Simulation summary

At the r2SCAN+rVV10 level, the removal of one surface atom as SiCl2(g) on Si(110):H with one H on every top-layer Si atom, after uptake of 2.4 HCl per nm² (lateral cell area of 1.25 nm²) (remark: not checked against measurements; a rebuilt layer, which a real surface needn't reach; an upper bound) shows a removal energy (at the easiest site found, with any ligands taken from the surface) of 1.88 eV. At the r2SCAN+rVV10 level, the removal of one surface atom as SiBr(g) on Si0.5Ge0.5(100)-(2×1), with one H on each dimer atom, after replacing 0.8 H per nm² by Br (1.23 nm² cell) (remark: not checked against measurements; an upper bound; one random arrangement of the alloy) shows a removal energy (at the easiest site found, with any ligands taken from the surface) of 6.22 eV. According to RPBE//r2SCAN+rVV10, the removal of one surface atom as AlH(g) on initially bare Al(100), after adsorbing 25.1 H per nm² (1.27 nm² cell) (remark: not checked against measurements; a rebuilt layer, which a real surface needn't reach; an upper bound) has a removal energy (at the easiest site found, with any ligands taken from the surface) of 2.69 eV.